{"compound": "α-cristobalite SiO2(101) with 4.9 single silanols per nm²", "system": "reaction O-Cu(acac)* + H2O → O-Cu(OH)* + Hacac (co-reactant's ligand exchange; following O-H* + Cu(acac)2 → O-Cu(acac)* + Hacac; the grafted Cu is bonded to one O of the surface), 1.63 nm² cell", "method": "r2SCAN+rVV10", "bond distance of the new Cu-O bond in the product state [Å]": 1.82, "bond distance of the new H-O bond in the product state [Å]": 0.97}